First-principles data

r²SCAN+rVV10 predicts that a rutile TiO$_2$ supercell (8 formula units) containing 1 interstitial H plus 1 Al substituting for Ti (lowest-energy configuration found, (110) film coherently strained to MoO$_2$, space group P1) (remark: not checked against measurements) has a strain energy relative to the unstrained cell of 165.0 meV per formula unit, an in-plane stress (σ$_{xx}$ + σ$_{yy}$)/2 (tensile positive) of -6.6 GPa, an imposed in-plane lattice strain via the basal cell edge (+ = tensile) of 5.88 % and an in-plane misfit strain from the c lattice constant (tensile positive) of -5.50 %. LDA gives anatase TiO2 with 1 Hf for Ti in 8 formula units ((001) film at -2% biaxial strain, space group P-4) (remark: not checked against measurements) a strain energy relative to the unstrained cell of 24.8 meV per formula unit and an in-plane stress (σ$_{xx}$ + σ$_{yy}$)/2 (tensile positive) of -5.6 GPa. PBEsol predicts that rutile TiO2 ((001) film at +2% biaxial strain, space group I-4) (remark: not checked against measurements) has a strain energy relative to the unstrained cell of 23.4 meV per formula unit and an in-plane stress (σ$_{xx}$ + σ$_{yy}$)/2 (tensile positive) of 5.6 GPa. LDA predicts that anatase TiO2 with 1 Zr for Ti in 8 formula units ((101) film at -2% biaxial strain, space group Cm) (remark: not checked against measurements) has a strain energy relative to the unstrained cell of 21.8 meV per formula unit and an in-plane stress (σ$_{xx}$ + σ$_{yy}$)/2 (tensile positive) of -4.9 GPa. PBEsol predicts that the perovskite polymorph of LaScO$_3$ ((001) film, +3% epitaxial strain, P21/m structure) (remark: not checked against measurements) has a strain energy relative to the unstrained cell of 102.8 meV per formula unit and an in-plane stress (σ$_{xx}$ + σ$_{yy}$)/2 (tensile positive) of 7.9 GPa. PBEsol gives the perovskite polymorph of SrTiO$_3$ ((110) film at -2% biaxial strain, space group Imm2) (remark: not checked against measurements) a strain energy relative to the unstrained cell of 44.6 meV per formula unit and an in-plane stress (σ$_{xx}$ + σ$_{yy}$)/2 (tensile positive) of -6.7 GPa. LDA predicts that perovskite SrTiO3 with 1 Hf for Ti in 4 formula units ((111) film at -2% biaxial strain, space group P1) (remark: not checked against measurements; for one orientation of the dopants) has a strain energy relative to the unstrained cell of 49.8 meV per formula unit and an in-plane stress (σ$_{xx}$ + σ$_{yy}$)/2 (tensile positive) of -7.0 GPa. PBEsol predicts that Ca-alloyed SrTiO$_3$ perovskite with 4 Ca on the Sr sublattice per 8 formula units (disorder represented by one quasirandom cell (P1), (111) film with both in-plane strains at 0%) (remark: not checked against measurements; the perovskite cell's tilts and polarity may come from its cation order) has a strain energy relative to the unstrained cell of 3.1 meV per formula unit. PBEsol predicts that Sc-doped rutile TiO$_2$ with 2 Sc replacing Ti and 1 O vacancy per 8 formula units (lowest arrangement found, (110) film clamped to the lattice of RuO2, space group Imm2) (remark: not checked against measurements; for one orientation of the dopants) has a strain energy relative to the unstrained cell of 55.6 meV per formula unit, an in-plane stress (σ$_{xx}$ + σ$_{yy}$)/2 (tensile positive) of -6.7 GPa, an imposed in-plane lattice strain via the basal cell edge (+ = tensile) of -3.88 % and an in-plane misfit strain from the c lattice constant (tensile positive) of 1.66 %. PBEsol predicts that perovskite KNbO3 ((001) film at -2% biaxial strain, space group P4mm) (remark: not checked against measurements) has a strain energy relative to the unstrained cell of 26.3 meV per formula unit and an in-plane stress (σ$_{xx}$ + σ$_{yy}$)/2 (tensile positive) of -4.3 GPa. LDA gives Al-doped rutile TiO$_2$ with 2 Al replacing Ti and 1 O vacancy per 8 formula units (lowest-energy arrangement considered, +1% biaxial epitaxial strain, (100) film, SG P1) (remark: not checked against measurements) a strain energy relative to the unstrained cell of 5.5 meV per formula unit and an in-plane stress (σ$_{xx}$ + σ$_{yy}$)/2 (tensile positive) of 2.9 GPa. r²SCAN+rVV10 gives the perovskite polymorph of CaTiO$_3$ ((001) film clamped to the lattice of SrMoO3, space group Pmn21) (remark: not checked against measurements) a strain energy relative to the unstrained cell of 140.8 meV per formula unit, an in-plane stress (σ$_{xx}$ + σ$_{yy}$)/2 (tensile positive) of 8.5 GPa and an imposed biaxial strain (positive values are tensile) of 4.00 %. r²SCAN+rVV10 predicts that a rutile TiO$_2$ supercell (8 formula units) containing 1 interstitial H plus 1 Al substituting for Ti (lowest-energy configuration found, (110) film coherently strained to SnO$_2$, space group P1) (remark: not checked against measurements) has a strain energy relative to the unstrained cell of 286.2 meV per formula unit, an in-plane stress (σ$_{xx}$ + σ$_{yy}$)/2 (tensile positive) of 17.1 GPa, an imposed in-plane lattice strain via the basal cell edge (+ = tensile) of 3.68 % and an in-plane misfit strain from the c lattice constant (tensile positive) of 8.79 %. r²SCAN+rVV10 gives RP Sr$_3$Ti$_2$O$_7$ ((001) film clamped to the lattice of LaNiO3, space group Ccce) (remark: not checked against measurements) a strain energy relative to the unstrained cell of 154.5 meV per formula unit, an in-plane stress (σ$_{xx}$ + σ$_{yy}$)/2 (tensile positive) of -7.1 GPa and an imposed biaxial strain (positive values are tensile) of -2.18 %. PBEsol gives RP Sr$_3$Zr$_2$O$_7$ ((001) film at 0% biaxial strain, space group Cmc21) (remark: not checked against measurements) a strain energy relative to the unstrained cell of 0.1 meV per formula unit and an in-plane stress (σ$_{xx}$ + σ$_{yy}$)/2 (tensile positive) of 0.0 GPa. r²SCAN+rVV10 gives Y-doped rutile TiO$_2$ with 2 Y replacing Ti and 1 O vacancy per 8 formula units (epitaxial (110) film at +2% biaxial strain, lowest in energy of the configurations tested, Imm2) (remark: not checked against measurements; for one orientation of the dopants) a strain energy relative to the unstrained cell of 38.7 meV per formula unit and an in-plane stress (σ$_{xx}$ + σ$_{yy}$)/2 (tensile positive) of 8.6 GPa. r²SCAN+rVV10 gives La-doped rutile TiO$_2$ with 2 La replacing Ti and 1 O vacancy per 8 formula units (lowest-energy configuration found, (110) film coherently strained to SnO$_2$, space group P1) (remark: not checked against measurements; the rutile cell is probably only metastable; the rutile cell is partly reconstructed; for one orientation of the dopants) a strain energy relative to the unstrained cell of 76.8 meV per formula unit, an in-plane stress (σ$_{xx}$ + σ$_{yy}$)/2 (tensile positive) of -4.7 GPa, an imposed in-plane lattice strain via the basal cell edge (+ = tensile) of -4.84 % and an in-plane misfit strain from the c lattice constant (tensile positive) of 3.64 %. LDA gives the perovskite polymorph of BaSnO$_3$ ((111) film, 0% epitaxial strain, R$\bar{3}$c structure) (remark: not checked against measurements; its symmetry isn't settled) a strain energy relative to the unstrained cell of 0.0 meV per formula unit and an in-plane stress (σ$_{xx}$ + σ$_{yy}$)/2 (tensile positive) of -0.1 GPa. LDA predicts that Ga-doped rutile TiO$_2$ with 2 Ga replacing Ti and 1 O vacancy per 8 formula units (lowest-energy configuration found, (101) film coherently strained to MoO$_2$, space group P1) (remark: not checked against measurements; for one orientation of the dopants) has a strain energy relative to the unstrained cell of 89.8 meV per formula unit, an in-plane stress (σ$_{xx}$ + σ$_{yy}$)/2 (tensile positive) of 10.4 GPa, an imposed in-plane lattice strain via the basal cell edge (+ = tensile) of 5.82 % and an in-plane misfit strain from the c lattice constant (tensile positive) of -6.38 %. PBEsol predicts that B1 MgO with 4 substitutional Be on the Mg sublattice per 16-formula-unit supercell ((001) film in coherent epitaxy on TiN, one quasi-random atomic arrangement of symmetry P1) (remark: not checked against measurements) has a strain energy relative to the unstrained cell of 1.3 meV per formula unit, an in-plane stress (σ$_{xx}$ + σ$_{yy}$)/2 (tensile positive) of 1.6 GPa and an imposed biaxial strain (positive values are tensile) of 0.69 %. LDA predicts that rutile-structured TiO$_2$ with Ti-site Zr substitution (1 in 8 f.u.) ((101) epitaxy on SnO$_2$, misfit fully accommodated elastically, film symmetry P1) (remark: not checked against measurements; for one orientation of the dopants) has a strain energy relative to the unstrained cell of 87.4 meV per formula unit, an in-plane stress (σ$_{xx}$ + σ$_{yy}$)/2 (tensile positive) of 10.2 GPa, an imposed in-plane lattice strain via the basal cell edge (+ = tensile) of 2.95 % and an in-plane misfit strain from the c lattice constant (tensile positive) of 7.83 %. LDA predicts that the perovskite polymorph of LaAlO$_3$ ((110) film, 0% epitaxial strain, C2/c structure) (remark: not checked against measurements; its symmetry isn't settled) has a strain energy relative to the unstrained cell of 0.2 meV per formula unit and an in-plane stress (σ$_{xx}$ + σ$_{yy}$)/2 (tensile positive) of -0.4 GPa. LDA gives Ga-doped rutile TiO$_2$ with 2 Ga replacing Ti and 1 O vacancy per 8 formula units (most stable configuration found, (110)-oriented film, 0% in-plane biaxial strain, Cm symmetry) (remark: not checked against measurements; for one orientation of the dopants) a strain energy relative to the unstrained cell of 0.0 meV per formula unit and an in-plane stress (σ$_{xx}$ + σ$_{yy}$)/2 (tensile positive) of 0.0 GPa. r²SCAN+rVV10 predicts that the rock-salt polymorph of MgO ((111) film at 0% biaxial strain, space group Fm-3m) (remark: not checked against measurements) has a strain energy relative to the unstrained cell of 0.2 meV per formula unit and an in-plane stress (σ$_{xx}$ + σ$_{yy}$)/2 (tensile positive) of 0.0 GPa.